Simulation summary

Crystal  System  Functional  Remark  Result
clean, distorted cubic TaN(100) surface  C atom (in CH3In; bonded to 3 H and In) of reacted InMe3 (split into CH3In (on Ta) and 2 × CH3 (on Ta)), coverage 0.65 per nm²  RPBE ΔSCF on r2SCAN+rVV10 geometries  not checked against measurements; the thin slab distorts; the surface is metastable, as it has a lower form; the slab is probably too thin, so it may be 0.4 eV off; other products may be lower; the hole is probably overscreened in this small cell; a charge-transfer final state, so the main line may lie higher  C 1s binding energy shift with respect to C bound to 3 H and one In in gaseous trimethylindium after addition of the adsorbate-free substrate's work function -1.62 eV
clean NiAl(110) slab  C atom (bonded to 3 H and Si; one of 3 alike) of intact adsorbed SiMe3F, coverage 1.08 per nm²  RPBE ΔSCF on r2SCAN+rVV10 geometries  not checked against measurements; the hole is probably overscreened in this small cell  core-level C 1s binding-energy shift (relative to C bonded to 3 H and Si in gaseous SiMe3F, after adding the adsorbate-free surface's work function) -0.52 eV